Calculated properties

We ran PET-OMAD-S (machine-learned potential) on ZrSc3Ru4 (space group Im-3m, #229) and found that its arithmetic mean of the Voigt and Reuss shear moduli is 59.21 GPa, its Hill-averaged Young's modulus is 157.1 GPa, its maximum zone-centre phonon frequency ω_max of the modelled cell is 268.4 cm⁻¹, its alloy formation enthalpy from the Pm-3m parent compounds ZrRu and ScRu is -38.90 meV per atom, its VRH Poisson's ratio is 0.326 and its longitudinal sound velocity vl (polycrystalline) is 5.306 km s⁻¹.